compound  symmetry  theory  result
C12H14Cl4CuF2N2  No. 14  r2SCAN+rVV10  electrons per atom (filled shells, C 2p) 2.8; band centre from the valence band top (filled shells, C 2p) -5.46 eV; electrons per atom (filled shells, Cl 3p) 5.6; band centre from the valence band top (filled shells, Cl 3p) -2.24 eV; electrons per atom (filled shells, F 2p) 5.3; band centre from the valence band top (filled shells, F 2p) -6.44 eV
Cl5Cs2FRu  No. 107  r2SCAN+rVV10  electrons per atom (filled shells, F 2p) 5.5; band centre from the valence band top (filled shells, F 2p) -4.56 eV
Cs4Np3O10  No. 139  r2SCAN+U  electrons per atom (filled shells, O 2p) 4.7; band centre from the valence band top (filled shells, O 2p) -3.28 eV
SbSi2Te3Y6  No. 12  r2SCAN+rVV10  electrons per atom (filled shells, Y 4d) 2.0; band centre from the Fermi level (filled shells, Y 4d) -2.87 eV; electrons per atom (filled shells, Si 3p) 3.3; band centre from the Fermi level (filled shells, Si 3p) -1.75 eV; electrons per atom (filled shells, Sb 5s) 1.5; band centre from the Fermi level (filled shells, Sb 5s) -9.71 eV